Simulation summary

pristine W(100), one impact of a neutral 25 eV He atom, incident along the normal, on a line that passes 0.81 Å from W at the top and 1.67 Å from W 1.5 Å below the top, slab at 0 K by r²SCAN molecular dynamics (remark: not checked against measurements; one trajectory, not a mean) => kinetic energy of the reflected He 16.85 eV, share of its energy that the reflected He keeps 67.4 %, exit angle of the reflected He (from the normal) 7 degrees, scattering angle of the reflected He (from its incident direction) 173 degrees